Simulation summary

[DFT-r2SCAN] CoSi2 in Fm-3m, fluorite structure, (111)[11-2] shear, other stress components relaxed: distance between the Si-Si neighbours that the load stretches most (at 17.5% shear strain) = 2.899 Å
[DFT-r2SCAN] the Σ11 (113)[1-10] symmetric tilt grain boundary in fluorite NiSi2, pulled along its normal at 0 K with the lateral lattice held, 42-site bicrystal 3.8 Å across at its narrowest with boundaries 12 Å apart, 450 eV cutoff, strain counted from the clean bicrystal's length: distance between the Si-Si neighbours that the load stretches most (at 0% strain) = 2.65 Å, radius of the largest void, to the nearest nucleus (at 0% strain) = 2.3 Å, radius of the largest void, to the nearest nucleus (at 21% strain) = 2.7 Å, largest lateral slip between neighbouring atoms (at 21% strain) = 2.2 Å